First-principles data

Compound	System	Method	Remark	Result
gaseous InMePh⁻	singlet, anion of: methyl(phenyl)indium	ωB97X-D3(BJ)	-	shortest center-to-ligand In-C distance 2.281 Å; maximum In–C distance (central atom to ligand) 2.304 Å; carbon–indium–carbon angle 94 deg
gaseous InMe3(OH2)	name: aquatrimethylindium	ωB97X-D3(BJ)	-	shortest center-to-ligand In-C distance 2.153 Å; maximum In–C distance (central atom to ligand) 2.165 Å; distance between In and O 2.472 Å; narrowest C–In–C angle 118 deg; maximum bond angle θ(C-In-C) 120 deg; minimum C-In-O angle 91 deg
gaseous InMe2(dmae)⁻	doublet, rearranged, anion of: (2-dimethylaminoethoxo)dimethylindium	ωB97X-D3(BJ)	the ion is at best metastable	shortest In–C distance 2.209 Å; distance between In and O 2.111 Å; distance between In and N 4.631 Å
gaseous InMe2Et	name: ethyldimethylindium	ωB97X-D3(BJ)	-	shortest center-to-ligand In-C distance 2.153 Å; maximum In–C distance (central atom to ligand) 2.159 Å; narrowest C–In–C angle 119 deg; maximum bond angle θ(C-In-C) 121 deg
gaseous InMe3(py)⁺	doublet, cation of: trimethyl(pyridine)indium	ωB97X-D3(BJ)	-	shortest center-to-ligand In-C distance 2.113 Å; maximum In–C distance (central atom to ligand) 2.618 Å; distance between In and N 2.271 Å; narrowest C–In–C angle 96 deg; maximum bond angle θ(C-In-C) 151 deg; minimum C-In-N angle 91 deg